ωB97M-V//r2SCAN+rVV10 run on amorphous Si3N4, surface groups: 4.3 NH2/nm² + 4.3 NH/nm², reaction [C2H2N3]* + HfCp(NMe2)3 → NMe2* + [C2H2N3]Hf(C5H5)(NMe2)2 (HfCp(NMe2)3 = (cyclopentadienyl)tris(dimethylamido)hafnium) at a full inhibitor layer of 1,2,4-triazole (bound by triazole + NH2* → C2H2N3* + NH3; 3.4 per nm²), less one molecule per cell,, 1.16 nm² cell (remark: not checked against measurements; a lower path may exist; its edge-sharing tetrahedra may be unusually reactive; one patch of a glass that a learned potential made; the slab has a lower form) finished: ETS − E(separated reactants) = 0.72 eV, activation barrier from the adsorbed state = 2.04 eV
r2SCAN+rVV10 run on H-covered Ge(001)-2×1, strained by −3.0% in its plane, reaction H* + H* → H2(g) (recombinative desorption) with one atom from each of two neighbouring top atoms that aren't dimerised (GeH-H and GeH-H), 2.41 nm² cell finished: zero-point correction to the activation barrier = -0.14 eV, zero-point energy correction to the reaction energy to the separated products = -0.13 eV
PBEsol ΔSCF on r2SCAN geometries run on w-aluminum nitride, O atom occupying a N lattice site, charge -1, atom: N with 4 Al at 1.83 to 1.91 Å, 4.2 Å from the defect (remark: such values missed their lab check) finished: N 1s core-level binding energy shift from the defect-free crystal = -0.92 eV
HSE06 hybrid DFT run on ZrCuSiP (#129), r2SCAN structure finished: ballistic conductance per unit area across the (001) plane = 0.135 ×10¹⁵ S/m², ballistic conductance per unit area across the (100) plane = 0.270 ×10¹⁵ S/m², ballistic conductance per unit area across the (110) plane = 0.238 ×10¹⁵ S/m², ballistic conductance per unit area across the (101) plane = 0.258 ×10¹⁵ S/m², ballistic conductance per unit area across the (111) plane = 0.233 ×10¹⁵ S/m²
ωB97M-V//PBE0-D3(BJ) run on gas-phase reaction ZrCl3(OMe) → ZrCl2(OMe) + Cl (remark: not checked against measurements) finished: bond strength as the dissociation enthalpy at T = 298 K = 484.7 kJ/mol, free energy change ΔG for the reaction at 298 K, 1 bar = 439 kJ/mol, free energy change ΔG for the reaction at 500 K, 1 bar = 407 kJ/mol, free energy change ΔG for the reaction at 700 K, 1 bar = 375 kJ/mol
HSE06 on r2SCAN+rVV10 geometries run on rutile TiO2 with 2 Al for Ti and 1 O vacancy in 8 formula units, lowest arrangement found, stress-free, space group Cm (remark: not checked against measurements; a lower form of the rutile cell exists) finished: theoretical bandgap energy = 3.80 eV
transition-state theory on rev-vdW-DF2//r2SCAN+rVV10 run on clean Cu(111), reaction Hf(OtBu)4 → C16H35HfO4* + H* (by C-H scission; Hf(OtBu)4 = tetrakis(tert-butoxo)hafnium) at a full inhibitor layer of aniline (bound by aniline → C6H6N* + ½ H2; 5.4 per nm²), 1.48 nm² cell, gas at 10 Pa (remark: not checked against measurements; a surface atom is drawn up, over an unknown barrier; from a constrained structure, not a true saddle; the final products' energy is unknown; with estimated vibrations) finished: log10 of the site-normalized net reaction rate in s⁻¹ at 150 °C, with competing channels neglected = -37.5, log10 of the site-normalized net reaction rate in s⁻¹ at 250 °C, with competing channels neglected = -31.4, log10 of the site-normalized net reaction rate in s⁻¹ at 350 °C, with competing channels neglected = -27.2
HSE06 hybrid DFT run on alpha-alumina (#167), interstitial Au, net spin 1 μB at charge +2 and 0 μB at charge +1 (remark: the same atoms are lower as another defect; it has rearranged away from the named sites) finished: configuration coordinate displacement ΔQ for the +2/+1 transition = 6.10 amu^½ Å, maximum ionic displacement between the +2 and +1 charge states = 0.41 Å
one-shot HSE06 on r2SCAN+rVV10 orbitals and geometries run on freestanding (001)-oriented monoclinic Hf0.5Zr0.5O2 (P21/c) thin film with a thickness of 8 cation layers, Hf and Zr in alternate planes, in-plane lattice relaxed, with areas as cut, bare (remark: this method missed its lab check; the k-mesh can miss a band edge) finished: ionization energy from the bulk VBM at the surface with the higher vacuum level = 8.68 eV, ionization energy (IE) from the bulk VBM to the lower of the two faces' vacuum levels = 8.50 eV
PBE0-D3(BJ) run on the gas-phase reaction As(NMe2)2 → As(NMe2) + NMe2 finished: As-N internuclear distance to the outgoing ligand in the undissociated reactant = 1.838 Å, total Wiberg-Mayer bond order to the leaving ligand = 1.00, k_rel (relaxed force constant) of the bond undergoing dissociation = 282 N/m, sum of Bader atomic charges over the leaving ligand in the reactant = -0.46 e, electronic dissociation energy to unrelaxed fragments = 253 kJ/mol
transition-state theory on HSE06-D3(BJ)//r2SCAN+rVV10 run on α-cristobalite SiO2(101) surface with a coverage of 4.9 F/nm², etch step (*O)SiF3 + CHF3(g) → *OCHF2 + SiF4(g) (CHF3 breaking the last Si-O back bond; once the site has reacted with 2 HF), 1.63 nm² cell (remark: r2SCAN+rVV10 missed its lab check on barriers) finished: base-10 logarithm of the reaction rate in s⁻¹ per unoccupied site, starting from the gaseous reactant at 1 Torr and 25 °C = -43.8, base-10 logarithm of the reaction rate in s⁻¹ per unoccupied site, starting from the gaseous reactant at 1 Torr and 250 °C = -24.7, base-10 logarithm of the reaction rate in s⁻¹ per unoccupied site, starting from the gaseous reactant at 1 Torr and 600 °C = -14.3, base-10 logarithm of the first-order rate constant in s⁻¹ for reaction of the adsorbed reactant at 25 °C = -35.1
rev-vdW-DF2 run on dissociation of adsorbed CH3OH into adsorbed CH2OH and H on Ir(111) (remark: not checked against measurements) finished: ΔrE for separately adsorbed species = -0.22 eV
r2SCAN meta-GGA run on InAs (indium arsenide) (#216), shear displacement of 1/2[1-10] across the (110) slip plane finished: length of the slip vector, b = 4.320 Å
r2SCAN+rVV10 run on bare Mo(110), reaction MoCl5 → MoCl4* + Cl* at a full inhibitor layer of butanoic acid (bound by nPrCOOH → C4H7O* + O* + ½ H2; 3.9 per nm²), less one molecule per cell,, 1.54 nm² cell (remark: other bonds change too) finished: TS Mo···Cl distance, shorter reacting contact = 2.52 Å, d_long(Mo-Cl) of the reacting pairs at the TS = 3.03 Å, distance between the two reacting molybdenum atoms at the transition state = 2.97 Å
r2SCAN ΔSCF on r2SCAN+rVV10 geometries run on hydroxylated monoclinic HfO2(-111), with 2.3 terminal OH and 2.3 bridging OH per nm², O atom (bonded to H and C, and to Hf of the surface; donating an H bond to O) of intact adsorbed CF3COOH, coverage 0.76 per nm² (remark: its lab check passed, but had no case like this; at best metastable, as a reacted form is lower; a bond of the surface opens) finished: O 1s XPS binding energy referred to the vacuum level of the surface before adsorption and calibrated to a single measured peak = 537.63 eV, O 1s core-level shift with respect to the substrate line = 2.43 eV, initial-state contribution to the substrate-referenced oxygen 1s binding-energy shift = 1.26 eV, final-state contribution to the O 1s core-level shift relative to the substrate peak = 1.17 eV
ωB97X-D3(BJ) run on gaseous HfCp⁺, singlet, cation of: (cyclopentadienyl)hafnium (remark: a ground state's spin is unsure) finished: net Hirshfeld charge on the Hf atom = 0.81 e, Cp ligand charge (Hirshfeld) = 0.19 e
HSE06 on r2SCAN geometries run on non-crystalline In–Ga–Zn oxide with [In]:[Ga]:[Zn] = 10:1:1, O atom (bonded to 3 In; 3.63 Å from the defect) at an O vacancy (charge +2; the missing O was bonded to 3 In; nearest metals In at 2.3 Å, In at 2.5 Å, In at 3.0 Å, In at 3.2 Å and In at 3.5 Å) (remark: such values missed their lab check; a learned potential made the glass) finished: NQCC C_Q for ¹⁷O = 5.16 MHz
r2SCAN+rVV10 run on freestanding ZrO2 membrane with (110) faces and 8 cation layers, derived from the polar oIII polymorph (Pca2_1), polar axis c, at +3% biaxial strain, bare (remark: not checked against measurements) finished: mean Bader charge of the cations in cation layer 1, counted inward from the surface and averaged over the two faces = 2.59 e, mean Bader charge of the cations in cation layer 2, counted inward from the surface and averaged over the two faces = 2.67 e, mean Bader charge of the cations in cation layer 3, counted inward from the surface and averaged over the two faces = 2.68 e, mean Bader charge of the cations in cation layer 4, counted inward from the surface and averaged over the two faces = 2.68 e
ωB97M-V//ωB97X-D3(BJ) run on gaseous Rh(SiH3)(CO), name: carbonyl(silyl)rhodium finished: ground-state 2S + 1 value = 1
optB86b-vdW on r2SCAN geometries run on NiAl (nickel monoaluminide) (#221), Cu in solid solution, rich limits set by the pure elements or spontaneous vacancies, ignoring other compounds (remark: the same calculation in r2SCAN missed its lab check) finished: equilibrium Ea for Al-vacancy-assisted diffusion from the ground-state site, Ni-rich = 2.97 eV, equilibrium Ea for Al-vacancy-assisted diffusion from the ground-state site, Al-rich = 5.16 eV
harmonic transition-state theory on r2SCAN+rVV10//rev-vdW-DF2 run on AlH3Cl* → AlH2Cl* + H* on Al/Sc-terminated Al3Sc(111) (remark: the same calculation in rev-vdW-DF2 missed its lab check on barriers; the saddle has no imaginary mode on a rigid slab; the saddle is mainly another motion than the bond's breaking) finished: log10(kf/s⁻¹) at 200 °C = 12.8, log10(kf/s⁻¹) at 300 °C = 12.6, log10(kf/s⁻¹) at 400 °C = 12.5, log10 of the reverse reaction rate per site in s⁻¹ at unit coverages and 300 °C = 8.0
ωB97X-D3(BJ) run on gaseous Cu(thd), name: (2,2,6,6-tetramethyl-3,5-heptanedionato)copper finished: r(Cu-O) (center to ligand) = 1.909 Å, bond angle ∠(O–Cu–O) = 111 degrees
r2SCAN+rVV10//rev-vdW-DF2 run on reaction C2H2* → 2 CH* on Si-terminated C49-TiSi2(021) (axes a < c < b) (remark: the same calculation in rev-vdW-DF2 missed its lab check) finished: ETS − EIS, with the adsorbed reactant as initial state = 0.70 eV, ETS relative to the gas-phase reactant = -1.92 eV
PBEsol (partly with r2SCAN force constants) + T-matrix and Boltzmann transport run on ZnInGaO4 (R3m), Ca on Zn's site, ordered model, neutral, 1e20 defects/cm³, averaged over directions (remark: the same calculation in r2SCAN missed its lab check; the real, disordered material conducts heat much less well) finished: lattice thermal conductivity κL at 200 K = 35.0 W m⁻¹ K⁻¹, lattice thermal conductivity κL at 400 K = 15.1 W m⁻¹ K⁻¹, lattice thermal conductivity κL at 600 K = 9.56 W m⁻¹ K⁻¹